DFT results

HSE06 predicts that Y2PN2 (space group I4/mmm) (on the lattice of U2PN2) has a calculated band gap of 0.00 eV.